Simulation summary

At the HSE level, C on O's site near the interface of amorphous SiO2 on amorphous InGaZnO4 (5.4 Å into the amorphous InGaZnO4 from interface 1) (remark: one site in one model; one charge is only metastable; the glass itself may hold the carrier; includes a wider rearrangement of the stack; an unsure charge correction; its depth differs with its charge; this method missed its lab check) shows a (+4/+3) charge transition level above the a-InGaZnO4 VBM of 3.60 eV and a (+4/+2) charge transition level above the a-InGaZnO4 VBM of 2.86 eV. According to HSE, Ga_Hf defect near the interface between amorphous HfO2 and the amorphous InGaZnO4 beneath it (site in the amorphous HfO2 film, 1.7 Å off interface 2, CN = 6 (O)) (remark: one site in one model; involves a charge at which the stack's own anions bond to each other; this method missed its lab check) has a (+1/-1) charge transition level above the a-InGaZnO4 VBM of 1.87 eV, an Ec − E(+1/-1), amorphous InGaZnO4 of 0.75 eV, a (+1/-1) charge transition level above the a-HfO2 VBM of 1.39 eV and an Ec − E(+1/-1), amorphous HfO2 of 4.17 eV.